Simulation summary

Task: estimate the PBEsol result for the (001) surface of AgInBi (Immm) (5.9 Å film).
Answer: calculated band gap E_g 0.00 eV

Task: estimate the r2SCAN+SOC result for the point defect Sc_Cd in cubic CdS (F-43m) (1 in 16) (remark: doubtful).
Answer: substitution energy E_sub -1.70 eV

Task: estimate the OFR2 result for SrTa3O6 (R3m).
Answer: D(E) averaged from about 0.4 eV below to about 0.4 eV above E_F 0.407 states/eV per atom

Q: What does PBEsol+DMFT give for Ni2B2ClF9 (P1) (far pair) (remark: not the ground state)?
A: The largest persistent d-electron local moment in the paramagnet is 1.936 μB and the highest instantaneous on-site magnetic moment of the d electrons is 1.952 μB.

Q: What does HSE06 give for the AgScY2(110) surface (P4/mmm) (4.9 Å film) (remark: doubtful: it includes the strain energy of another functional's geometry)?
A: The E_surf is 0.85 J m⁻².

Task: estimate the PET-OMat-S+D3(BJ) (machine-learned potential) result for YClBr2 (C2/m) (remark: without LO-TO splitting).
Answer: highest-frequency Γ mode without LO–TO splitting 256 cm^-1

Q: What does r2SCAN give for the point defect Va_N[0] (next to 5 Ti and 1 V) in N6Ti4VZr (P1) (36-atom cell)?
A: The average nearest-neighbor outward relaxation at the defect site is 0.101 Å and the largest displacement of a host atom is 0.120 Å.

Q: What does r2SCAN+D3(BJ)-ATM give for the point defect Si_Ge in thortveitite-type Ge2O7Sc2 (1 in 6)?
A: The substitution energy E_sub is -3.68 eV.

Q: What does PBEsol give for Cs3IrH6 (Fm-3m)?
A: The bulk modulus B is 24 GPa.

Task: estimate the HSE06 result for the Ag5AuZn6(010) surface (Cmmm) (13.1 Å film).
Answer: D(E) averaged from about 0.2 eV below to about 0.2 eV above E_F 0.262 states/eV per atom

Task: estimate the r2SCAN+D3(BJ)-ATM result for the Ag2Cu7(11-20) surface (P-31m) (6.8 Å film) (remark: doubtful).
Answer: D(E) averaged from about 0.2 eV below to about 0.2 eV above E_F 0.348 states/eV per atom

Q: What does HSE06 give for a thin film exposing the (001) face of MoTa3 (about 11 Å thick ({332} on the underlying cubic axes))?
A: The E_vac − E_F is 3.95 eV.

Task: estimate the HSE12s result for the (110) surface of Nb3In (P4/mmm) (4.8 Å film).
Answer: D(E) averaged from about 0.2 eV below to about 0.2 eV above E_F 1.046 states/eV per atom

Q: What does r2SCAN give for N5Nb3V2 (P-6m2)?
A: The D(E) averaged from about 0.4 eV below to about 0.4 eV above E_F is 0.173 states/eV per atom.

Q: What does WC give for the (11-20) surface of NbCu2 (P6/mmm) (10.6 Å film) (remark: doubtful: it includes the strain energy of another functional's geometry)?
A: The E_surf is 2.67 J m⁻².

Q: What does r2SCAN+SOC give for the point defect Si_Ga (next to 4 Cu, 4 Ga and 2 Pd) in Cu3Ga8Pd2 (Cmmm) (1 in 16)?
A: The D(E) averaged from about 0.4 eV below to about 0.4 eV above E_F is 0.292 states/eV per atom.

Q: What does r2SCAN give for In substituting for Ga in ZnGaAsS (R3m) (1 in 13)?
A: The substitution energy E_sub is 0.46 eV.

Q: What does HSE06 give for the (001) surface of SrCoGe2O6 (C2/c) (10.5 Å film)?
A: The magnetization M is 0.30 Bohr magnetons per atom.

Q: What does PBEsol give for the point defect Se_Te (site 1 of 2) in CdS2Te2Zn3 (P3m1) (1 in 8)?
A: The substitution energy E_sub is -0.59 eV.

Task: estimate the HISS result for the point defect Va_Zr[0] (site 2 of 3) in HfSTe7Zr3 (P3m1) (48-atom cell).
Answer: D(E) averaged from about 0.4 eV below to about 0.4 eV above E_F 0.197 states/eV per atom

Task: estimate the r2SCAN result for the ILaNiO6(11-20) surface (P312) (7.8 Å film).
Answer: largest local magnetic moment (spin contribution) 0.867 μB

Q: What does BEEF-vdW give for the point defect Ag_Zn (site 2 of 3) in modified spinel O4SiZn2 (1 in 8) (remark: doubtful: it includes the strain energy of another functional's geometry)?
A: The substitution energy E_sub is 3.58 eV.

Q: What does PBEsol give for the AgCaLaSe3(010) surface (P2_1/m) (8.3 Å film) (remark: doubtful: this method may have relaxed the cell to another structure than the given one)?
A: The ionization potential (IP) is 5.50 eV.

Task: estimate the r2SCAN result for the (110) surface of Ca3ZrPd4 (P4/mmm) (12.0 Å film).
Answer: E_surf 0.91 J m⁻²